HSE06 predicts that a (100)-oriented surface of K2HOCl in P21/m (12.1 Å thick layer) has a distance between the film's outermost nuclei of 9.987 Å and a shortest distance between two atoms of 0.961 Å.

r²SCAN predicts that a (100)-oriented surface of PdCa2H4 in I4/mmm (3.5 Å thick layer) has a distance between the film's outermost nuclei of 4.100 Å and a shortest distance between two atoms of 1.666 Å.

PBEsol predicts that a (110)-oriented surface of aluminum (Al) in I4/mmm (22.0 Å thick layer) has a distance between the film's outermost nuclei of 20.05 Å.

HSE06 predicts that a (100)-oriented surface of PtCaH4 in Immm (3.9 Å thick layer) has a distance between the film's outermost nuclei of 2.519 Å and a shortest distance between two atoms of 1.645 Å.

HSE06 gives a (110)-oriented surface of HC2N3 in Cmc21 (7.7 Å thick layer) a distance between the film's outermost nuclei of 6.393 Å and a shortest distance between two atoms of 1.022 Å.

r²SCAN gives a (11-20)-oriented surface of Cu2AgCo3 in P3m1 (7.7 Å thick layer) (remark: doubtful: the cells may differ in a second way, such as a distortion that only some of them made, so their differences needn't come from the stated change) a distance between the film's outermost nuclei of 7.454 Å.

HSE06 predicts that a (11-20)-oriented surface of barium nitride hydride (Ba2NH) in P-3m1 (9.6 Å thick layer) has a distance between the film's outermost nuclei of 7.969 Å and a shortest distance between two atoms of 2.407 Å.

HSE06 predicts that the (100) surface of MgH2OCl2 in Pnma (4.4 Å film) has a distance between the film's outermost nuclei of 5.298 Å and a shortest distance between two atoms of 0.960 Å.

r²SCAN gives a (100)-oriented surface of GaNi7As2 in I4/mmm (5.4 Å thick layer) (remark: doubtful: the cells may differ in a second way, such as a distortion that only some of them made, so their differences needn't come from the stated change) a distance between the film's outermost nuclei of 3.985 Å.

HSE06 predicts that a (11-20)-oriented surface of GaBaGeH in P3m1 (8.6 Å thick layer) has a distance between the film's outermost nuclei of 8.833 Å and a shortest distance between two atoms of 1.632 Å.

r²SCAN predicts that the (111) surface of YbIn3 in Pm-3m (10.5 Å film) has a distance between the film's outermost nuclei of 8.195 Å.

HSE06 gives a (010)-oriented surface of YHOS in P21/m (5.8 Å thick layer) a distance between the film's outermost nuclei of 5.309 Å and a shortest distance between two atoms of 0.960 Å.

r²SCAN gives the (11-20) surface of YH2Cl in P6/mmm (15.2 Å film) a distance between the film's outermost nuclei of 14.19 Å and a shortest distance between two atoms of 2.067 Å.

HSE06 predicts that a (100)-oriented surface of KHBr2 in I4/mcm (3.6 Å thick layer) has a distance between the film's outermost nuclei of 1.844 Å and a shortest distance between two atoms of 1.703 Å.

HSE06 gives the (100) surface of KAg2SbSe4 in I-42m (17.5 Å film) a distance between the film's outermost nuclei of 17.37 Å and a shortest distance between two atoms of 2.476 Å.

r²SCAN predicts that the (100) surface of H2V2O5 in C2/m (6.0 Å film) has a distance between the film's outermost nuclei of 4.757 Å and a shortest distance between two atoms of 1.002 Å.